We ran r2SCAN on a tungsten atom occupying a niobium lattice site (W_Nb) (site 2 of 2) in Ta2NbVN4 (P3m1, No. 156) (16.7% W-doped) and found that its density of states within about 0.4 eV of the Fermi level is 0.220 states/eV per atom. We ran PBE on LaYO3 (C2/m) and found that its calculated band gap is 3.9 eV. When Sc3Al2N5 (R-3m, No. 166) is calculated with HSEsol, the calculated widest gap near the Fermi level is 1.515 eV and the calculated gap between filled and empty levels is 1.515 eV. When a freestanding sheet of In2SeS (P63mc, No. 186) (thickness of 2 layers) is calculated with PBE+D3(BJ), the calculated smallest direct gap is 1.248 eV.